Computed values

Q: What does r²SCAN give for Ti3VC4 [Pm-3m]?
A: The minimum over directions of the r2SCAN phonon-limited resistivity ρ at 300 K is 29.54 micro-ohm cm, the ratio of the largest to the smallest principal resistivity calculated with r2SCAN is 1, the phonon contribution to the resistivity at 77 K (Ziman formula, r2SCAN meta-GGA) is 2.46 micro-ohm cm, the temperature coefficient of resistivity (TCR) due to electron-phonon scattering at 300 K is 0.45 % per K, the Drude relaxation time at 300 K (r2SCAN) is 8.4 fs and the ħω_p (r²SCAN) is 4.45 eV.

Q: What does r²SCAN give for B2 NiGa [Pm-3m]?
A: The minimum over directions of the r2SCAN phonon-limited resistivity ρ at 300 K is 10.36 micro-ohm cm, the ratio of the largest to the smallest principal resistivity calculated with r2SCAN is 1, the phonon contribution to the resistivity at 77 K (Ziman formula, r2SCAN meta-GGA) is 1.95 micro-ohm cm, the temperature coefficient of the phonon-limited resistivity at 300 K in r2SCAN is 0.35 % per K, the Drude relaxation time at 300 K (r2SCAN) is 8.6 fs and the ħω_p (r²SCAN) is 7.39 eV.

Task: estimate the r²SCAN result for ThPa3Co4Sn4 [P-43m].
Answer: minimum over directions of the r2SCAN phonon-limited resistivity ρ at 300 K 220.98 micro-ohm cm, ratio of the largest to the smallest principal resistivity calculated with r2SCAN 1, phonon contribution to the resistivity at 77 K (Ziman formula, r2SCAN meta-GGA) 49.83 micro-ohm cm, temperature coefficient of the phonon-limited resistivity at 300 K in r2SCAN 0.34 % per K, Drude relaxation time at 300 K (r2SCAN) 5.4 fs and ħω_p (r²SCAN) 2.02 eV

Task: estimate the r²SCAN result for NbMoGe4 [P4/mmm].
Answer: minimum over directions of the r2SCAN phonon-limited resistivity ρ at 300 K 17.51 micro-ohm cm, ratio of the largest to the smallest principal resistivity calculated with r2SCAN 3.37, phonon contribution to the resistivity at 77 K (Ziman formula, r2SCAN meta-GGA) 2.78 micro-ohm cm, temperature coefficient of the phonon-limited resistivity at 300 K in r2SCAN 0.375 % per K, Drude relaxation time at 300 K (r2SCAN) 16.5 fs and ħω_p (r²SCAN) 3.60 eV

Task: estimate the r²SCAN result for molybdenum diphosphide (MoP2) [Cmc2_1].
Answer: minimum over directions of the r2SCAN phonon-limited resistivity ρ at 300 K 28.75 micro-ohm cm

Task: estimate the r²SCAN result for Ba2PtH4 [I4/mmm].
Answer: minimum over directions of the r2SCAN phonon-limited resistivity ρ at 300 K 26.72 micro-ohm cm

Q: What does r²SCAN give for Ca4Rh3H12 [Im-3m]?
A: The minimum over directions of the r2SCAN phonon-limited resistivity ρ at 300 K is 3.76 micro-ohm cm, the ratio of the largest to the smallest principal resistivity calculated with r2SCAN is 1, the phonon contribution to the resistivity at 77 K (Ziman formula, r2SCAN meta-GGA) is 0.28 micro-ohm cm, the temperature coefficient of resistivity (TCR) due to electron-phonon scattering at 300 K is 0.676 % per K, the Drude relaxation time at 300 K (r2SCAN) is 57.2 fs and the ħω_p (r²SCAN) is 4.77 eV.

Q: What does r²SCAN give for LaThBeSi3 [Fmmm]?
A: The minimum over directions of the r2SCAN phonon-limited resistivity ρ at 300 K is 24.64 micro-ohm cm.

Q: What does r²SCAN give for Li2PtSn [F-43m]?
A: The minimum over directions of the r2SCAN phonon-limited resistivity ρ at 300 K is 9.05 micro-ohm cm, the ratio of the largest to the smallest principal resistivity calculated with r2SCAN is 1, the phonon contribution to the resistivity at 77 K (Ziman formula, r2SCAN meta-GGA) is 1.67 micro-ohm cm, the temperature coefficient of the phonon-limited resistivity at 300 K in r2SCAN is 0.36 % per K, the electron mean free time in the Drude model at 300 K is 10.0 fs and the ħω_p (r²SCAN) is 7.35 eV.

Q: What does r²SCAN give for YbGa3 [P6_3/mmc]?
A: The minimum over directions of the r2SCAN phonon-limited resistivity ρ at 300 K is 17.48 micro-ohm cm, the ratio of the largest to the smallest principal resistivity calculated with r2SCAN is 1.52, the ρ_ph(77 K) from Ziman's resistivity formula is 4.45 micro-ohm cm, the temperature coefficient of the phonon-limited resistivity at 300 K in r2SCAN is 0.348 % per K, the Drude relaxation time at 300 K (r2SCAN) is 8.6 fs and the ħω_p (r²SCAN) is 5.01 eV.

Task: estimate the r²SCAN result for LiNi2Si [Fm-3m].
Answer: minimum over directions of the r2SCAN phonon-limited resistivity ρ at 300 K 6.36 micro-ohm cm, ratio of the largest to the smallest principal resistivity calculated with r2SCAN 1, phonon contribution to the resistivity at 77 K (Ziman formula, r2SCAN meta-GGA) 0.81 micro-ohm cm, temperature coefficient of the phonon-limited resistivity at 300 K in r2SCAN 0.385 % per K, Drude relaxation time at 300 K (r2SCAN) 15.8 fs and ħω_p (r²SCAN) 6.98 eV

Task: estimate the r²SCAN result for YCo2Si2 [I4/mmm].
Answer: minimum over directions of the r2SCAN phonon-limited resistivity ρ at 300 K 7.89 micro-ohm cm, ratio of the largest to the smallest principal resistivity calculated with r2SCAN 2.08, phonon contribution to the resistivity at 77 K (Ziman formula, r2SCAN meta-GGA) 1.20 micro-ohm cm, temperature coefficient of the phonon-limited resistivity at 300 K in r2SCAN 0.40 % per K, electron mean free time in the Drude model at 300 K 24.1 fs and ħω_p (r²SCAN) 4.10 eV